Computed values

An ultrathin sheet of ordered W₀.₅Mo₀.₅Te₂ [No. 8] (1 monolayer) was studied in HSEsol, where its ionization potential equals 5.20 eV. Within DFT-LDA, an ultrathin sheet of ordered HfS₀.₅Se₁.₅ [No. 6] (3 monolayers) (remark: doubtful) is found to have an ionization potential of 5.86 eV. Within PBE0@PBE, the (110) surface of CsKSnCl6 [F-43m] (3.7 Å film) is found to have an ionization potential of 8.51 eV. Within GGA-PBEsol, beta-digallium triselenide(010) surface [No. 9] (film 5.8 angstroms in thickness) is found to have an ionization potential of 5.53 eV. germanium(001) surface (film thickness: 8.5 Å, termination: H) was studied in GGA-PBEsol, where its ionization potential equals 4.78 eV. Within r²SCAN, the (001) surface of AlTaO4 [C2/m] (18.6 Å film) is found to have an ionization potential of 7.17 eV. silicon(001) surface (film thickness: 9.5 Å, termination: H) was studied in WC, where its ionization potential equals 5.06 eV. wurtzite silicon carbide(101̄0) surface (film thickness: 13.4 Å, termination: H) was studied in PBE+rVV10L, where its ionization potential equals 4.95 eV. gallium(III) oxide(112̄0) surface [No. 148] (film 7.6 angstroms in thickness) was studied in GGA-PBE, where its ionization potential equals 7.72 eV. Within HSE, cubic indium(III) nitride(110) surface (film 14.1 angstroms in thickness) is found to have an ionization potential of 5.82 eV. The (010) surface of herzenbergite (tin(II) sulfide) (film 8.1 angstroms in thickness) was studied in GGA-PBE, where its ionization potential equals 5.07 eV. In experiments on SnS (Pnma), the ionisation energy is 4.71 eV (single crystal, 300 K, XPS). Within LAK, CaMgF₄(010) surface [No. 65] (film 14.3 angstroms in thickness) is found to have an ionization potential of 8.79 eV. Within DFT-LDA, an ultrathin sheet of WSeTe [No. 164] (1 monolayer) (remark: doubtful) is found to have an ionization potential of 5.40 eV. Within GGA-PBE, ZrOSe(001) surface [No. 198] (film 8.7 angstroms in thickness) is found to have an ionization potential of 4.61 eV. A sheet of CdCl2 [R-3m] (4 layers) was studied in PBE+D3(BJ), where its ionization potential equals 7.94 eV. Within GGA-PBE, GeSi₃C₃Sn(112̄0) surface [No. 156] (film 6.7 angstroms in thickness) is found to have an ionization potential of 4.44 eV.